Computed values

crystal, space group, method, result
BaPd2Zn5, Immm, WC, calculated band gap 0.00 eV
TaTiW2, Fm-3m, PET-MAD-S 1.6 (machine-learned potential), aggregate compressional wave velocity V_P 4.147 km s⁻¹; v_t (polycrystal) 1.751 km s⁻¹; Θ_D (elastic) 231.5 K